First-principles data

| Formula | Case | Theory | Remark | Areal density of contacts between titanium in the film and aluminum in the electrode [per nm²] | Minimum Ti(film)–Al(electrode) interatomic distance d_min [angstrom] | Average Ti(film)–Al(electrode) bond length [angstrom] |
|---|---|---|---|---|---|---|
| t-PbTiO3(001) (space group P4mm) between Co-terminated CoAl(001) electrodes in short circuit | 16 cation planes thick, ending in TiO2 below and PbO above, CsCl-type CoAl strained to fit the film, abrupt single-domain model, polarized away from the top interface, at the interface that the polarization points toward | r²SCAN+rVV10 | not checked against measurements | 6.6 | 3.06 | 3.06 |